First-principles data

amorphous SiO2 with a surface OH density of 4.1 nm⁻², band of the Si-O stretch of O bonded to Hf and Si (mixed with the symmetric Hf-O stretch of O bonded to Hf and Si; the higher in wavenumber of 2 such; one mode per cell) at the reacting site after the step O-H* + O-HfCl3* → (O)2HfCl2* + HCl (earlier: HfCl4 binds at O-H and loses Cl as HCl), lateral cell size 1.5 nm² / r2SCAN+rVV10 (remark: one small patch, and a learned potential made the glass; the product may have lower forms) / mean length of the stretching bonds 1.617 Å / Cartesian force constant between the bond's two atoms (along the bond) 24.4 eV/Å² / share of the named motion in the band 49 %